DFT results

We ran r2SCAN's bands fitted to HSE06's (with spin-orbit coupling) on SnP<sub>2</sub>Se<sub>6</sub> (space group R3, No. 146) and found that its bandgap of the input band structure (HSE06 with SOC) is 1.51 eV.
We ran r2SCAN's bands fitted to HSE06's (with spin-orbit coupling) on CuBeGaSe<sub>3</sub> (space group Cm, No. 8) and found that its bandgap of the input band structure (HSE06 with SOC) is 1.83 eV.
When BaCuCl3 (space group Cmcm) (temperature: 900, bands: hse06, carriers: electrons, doping: 19) is calculated with r2SCAN's bands fitted to HSE06's (with spin-orbit coupling), the bandgap of the input band structure (HSE06 with SOC) is 3.95 eV.
When Mg<sub>2</sub>HgS<sub>3</sub> (space group Fdd2, No. 43) is calculated with r2SCAN's bands fitted to HSE06's (with spin-orbit coupling), the bandgap of the input band structure (HSE06 with SOC) is 2.78 eV.
When NaInSe<sub>2</sub> (space group R-3m, No. 166) is calculated with r2SCAN's bands fitted to HSE06's (with spin-orbit coupling), the bandgap of the input band structure (HSE06 with SOC) is 1.77 eV.
We ran r2SCAN's bands fitted to HSE06's (with spin-orbit coupling) on PbSnO<sub>3</sub> (space group R-3, No. 148) and found that its bandgap of the input band structure (HSE06 with SOC) is 2.04 eV.
We ran r2SCAN's bands fitted to HSE06's (with spin-orbit coupling) on ordered ZnSe<sub>0.75</sub>S<sub>0.25</sub> (space group I-42m, No. 121) (temperature: 900, bands: hse06, carriers: electrons, doping: 19) and found that its bandgap of the input band structure (HSE06 with SOC) is 2.56 eV.
We ran r2SCAN's bands fitted to HSE06's (with spin-orbit coupling) on Ag2In2Te3S (space group C2) and found that its bandgap of the input band structure (HSE06 with SOC) is 0.94 eV.
We ran r2SCAN's bands fitted to HSE06's (with spin-orbit coupling) on CdV<sub>2</sub>O<sub>6</sub> (space group Pbcn, No. 60) and found that its bandgap of the input band structure (HSE06 with SOC) is 3.69 eV.
When TiGe<sub>2</sub>O<sub>6</sub> (space group C2/c, No. 15) is calculated with r2SCAN's bands fitted to HSE06's (with spin-orbit coupling), the bandgap of the input band structure (HSE06 with SOC) is 5.10 eV.
We ran r2SCAN's bands fitted to HSE06's (with spin-orbit coupling) on CuMg2InS4 (space group I-42m) and found that its bandgap of the input band structure (HSE06 with SOC) is 2.60 eV.
We ran r2SCAN's bands fitted to HSE06's (with spin-orbit coupling) on CuCd<sub>2</sub>AlSe<sub>2</sub>S<sub>2</sub> (space group Cm, No. 8) and found that its bandgap of the input band structure (HSE06 with SOC) is 1.53 eV.
We ran r2SCAN's bands fitted to HSE06's (with spin-orbit coupling) on Cu2CdSiTe2S2 (space group C2) and found that its bandgap of the input band structure (HSE06 with SOC) is 1.55 eV.
We ran r2SCAN's bands fitted to HSE06's (with spin-orbit coupling) on B3 MgTe and found that its bandgap of the input band structure (HSE06 with SOC) is 2.99 eV.
When HgBe<sub>2</sub>Se<sub>3</sub> (space group Cc, No. 9) is calculated with r2SCAN's bands fitted to HSE06's (with spin-orbit coupling), the bandgap of the input band structure (HSE06 with SOC) is 2.46 eV.
When BaIn<sub>2</sub>As<sub>2</sub> (space group P2/m, No. 10) is calculated with r2SCAN's bands fitted to HSE06's (with spin-orbit coupling), the bandgap of the input band structure (HSE06 with SOC) is 0.61 eV.
When CaGeTe<sub>2</sub> (space group R-3m, No. 166) (temperature: 300, bands: hse06, carriers: electrons, doping: 19) is calculated with r2SCAN's bands fitted to HSE06's (with spin-orbit coupling), the bandgap of the input band structure (HSE06 with SOC) is 1.86 eV.
We ran r2SCAN's bands fitted to HSE06's (with spin-orbit coupling) on KNO<sub>3</sub> phase II (temperature: 300, bands: hse06, carriers: holes, doping: 19) and found that its bandgap of the input band structure (HSE06 with SOC) is 4.96 eV.
We ran r2SCAN's bands fitted to HSE06's (with spin-orbit coupling) on rhombohedral lithium nitrate (space group R-3c) and found that its bandgap of the input band structure (HSE06 with SOC) is 5.19 eV.
We ran r2SCAN's bands fitted to HSE06's (with spin-orbit coupling) on In4Se3 (space group Pnnm) (temperature: 300, bands: hse06, carriers: holes, doping: 19) and found that its bandgap of the input band structure (HSE06 with SOC) is 0.59 eV.
When AlThSbO<sub>6</sub> (space group P312, No. 149) is calculated with r2SCAN's bands fitted to HSE06's (with spin-orbit coupling), the bandgap of the input band structure (HSE06 with SOC) is 5.69 eV.
We ran r2SCAN's bands fitted to HSE06's (with spin-orbit coupling) on Cd5SeS4 (space group I-4) (temperature: 600, bands: hse06, carriers: holes, doping: 19) and found that its bandgap of the input band structure (HSE06 with SOC) is 1.95 eV.
We ran r2SCAN's bands fitted to HSE06's (with spin-orbit coupling) on ordered Ga<sub>0.5</sub>Al<sub>0.5</sub>N (space group Pna2<sub>1</sub>, No. 33) (temperature: 600, bands: hse06, carriers: holes, doping: 19) and found that its bandgap of the input band structure (HSE06 with SOC) is 4.40 eV.
When Ge<sub>2</sub>SiSe<sub>6</sub> (space group C2/c, No. 15) is calculated with r2SCAN's bands fitted to HSE06's (with spin-orbit coupling), the bandgap of the input band structure (HSE06 with SOC) is 1.99 eV.